DFT results

Ta3Nb2C5 [C2/m]
functional: r2SCAN
unit-cell edge length a: 9.998 Å
length of lattice vector b: 4.475 Å
lattice constant c: 7.068 Å